Simulation summary

crystal  system  method  remark  result
gas-phase oxidative addition Ir(acac)(cod) + HI → IrH(acac)(cod)I  acac: acetylacetonate, cod: 1,5-cyclooctadiene  r2SCAN-D4//ωB97X-D3(BJ)  the same calculation in ωB97M-V missed its lab check on transition metals' reaction enthalpies  reaction enthalpy ΔHr (298 K) -94.7 kJ mol⁻¹
gas-phase reaction Ti(NMe2)4 + SiH4 → TiH(NMe2)3 + SiH3(NMe2)  -  r2SCAN-D4//PBE0-D3(BJ)  not checked against measurements  ΔrH(298 K) 60.7 kJ mol⁻¹
the gas-phase reaction SiI3OCH(CH2N(CH3)2)(CH3) → SiI3OC(CH2)(CH3) + HN(CH3)2  -  RPBE//PBE0-D3(BJ)  not checked against measurements  heat of reaction, ΔH, at 298 K 15.1 kJ mol⁻¹
gas-phase abstraction Co(tmeda)Cl2 + SiH3 → Co(tmeda)Cl + SiH3Cl  tmeda: tetramethylethylenediamine  r2SCAN-D4//ωB97X-D3(BJ)  the same calculation in ωB97M-V missed its lab check on transition metals' reaction enthalpies  reaction enthalpy ΔHr (298 K) -38.1 kJ mol⁻¹
gas-phase silylation MoCp(CO)2(NO) + SiH4 → Mo(SiH3)(CO)2(NO) + CpH  -  CCSD(T)//ωB97X-D3(BJ)  not checked against measurements  reaction enthalpy ΔHr (298 K) 280.6 kJ mol⁻¹
the gas-phase ligand exchange RhCl(PF3)2 + BH3 → RhH(PF3)2 + BH2Cl  -  PBE0-D3(BJ)//ωB97X-D3(BJ)  not checked against measurements  reaction enthalpy ΔHr (298 K) -6.8 kJ mol⁻¹
gas-phase reaction Al(CH3CH(CH2)CH3)2(dmap) → AlH(CH3CH(CH2)CH3)(dmap) + CH3C(CH2)CH3  dmap: 1-dimethylamino-2-propoxide  rev-vdW-DF2//PBE0-D3(BJ)  the same calculation in ωB97M-V missed its lab check  heat of reaction, ΔH, at 298 K 91.6 kJ mol⁻¹
the gas-phase protolysis TiCl4 + HCOOH → Ti(HCOO)Cl3 + HCl  -  ωB97M-V//ωB97X-D3(BJ)  this method missed its lab check on transition metals' reaction enthalpies  reaction enthalpy ΔHr (298 K) 17.6 kJ mol⁻¹; ΔG of reaction at 100 °C and 1 bar 21.2 kJ mol⁻¹; ΔG of reaction at 200 °C and 1 bar 22.3 kJ mol⁻¹; ΔG of reaction at 300 °C and 1 bar 23.2 kJ mol⁻¹; ΔG of reaction at 400 °C and 1 bar 24.1 kJ mol⁻¹
vapor-phase ligand metathesis of ScCl3 with Zn(C2H5)2 giving Sc(C2H5)Cl2 and Zn(C2H5)Cl  -  r2SCAN-D4//ωB97X-D3(BJ)  not checked against measurements  reaction enthalpy ΔHr (298 K) 33.8 kJ mol⁻¹
gas-phase reaction BH2OCH(CH2N(CH3)2)(CH3) → BH2OCHCH2N(CH3)2 + CH3  -  PBE0-D3(BJ)  not checked against measurements  heat of reaction, ΔH, at 298 K 333.7 kJ mol⁻¹; molar reaction entropy at 298 K, 1 bar 176 J/(mol K)
the gas-phase reaction SnCl3(NMe2) → SnHCl3 + MeN=CH2  -  ωB97M(2)//PBE0-D3(BJ)  not checked against measurements  ΔrH(298 K) 101.8 kJ mol⁻¹
gas-phase protolysis Al(CH3CH(CH3)O)(CH3)2 + HCl → Al(CH3CH(CH3)O)(CH3)Cl + CH4  -  PW6B95-D3(BJ)//ωB97X-D3(BJ)  -  reaction enthalpy ΔHr (298 K) -172.2 kJ mol⁻¹
gas-phase silyl group transfer between GeCl4 and Si2H6 producing GeCl3SiH3 and SiH3Cl  -  ωB97M-V//ωB97X-D3(BJ)  not checked against measurements  reaction enthalpy ΔHr (298 K) -56.6 kJ mol⁻¹; ΔG of reaction at 100 °C and 1 bar -62.6 kJ mol⁻¹; ΔG of reaction at 200 °C and 1 bar -63.6 kJ mol⁻¹; ΔG of reaction at 300 °C and 1 bar -64.4 kJ mol⁻¹; ΔG of reaction at 400 °C and 1 bar -65.1 kJ mol⁻¹
gas-phase reaction Ti(NHtBu)(NMe2)3 → Ti(NH2)(NMe2)3 + Me2C=CH2  -  r2SCAN-D4//PBE0-D3(BJ)  not checked against measurements  ΔrH(298 K) 69.2 kJ mol⁻¹
the gas-phase reaction SiHCl3 → SiCl3 + H  -  optB88-vdW//PBE0-D3(BJ)  not checked against measurements  heat of reaction, ΔH, at 298 K 366.9 kJ mol⁻¹
gas-phase reaction SiMe3(nPr) → SiHMe3 + propene  -  CCSD(T)//PBE0-D3(BJ)  not checked against measurements  ΔrH(298 K) 114.5 kJ mol⁻¹